formula	case	theory	Al-N bond distance (bond to the leaving group) [Å]
intermediate formed during Al–N scission of the AlN model cluster AlCl₂(H₂O)-NHAl(OH)₂(H₂O) by aqueous H₃PO₄	3 further explicit waters, etchant at 1 mol/L, a path on which the metal first binds the new group; at this point: with the bond whole and a new group other than water on the metal	B3LYP-D4/C-PCM	1.984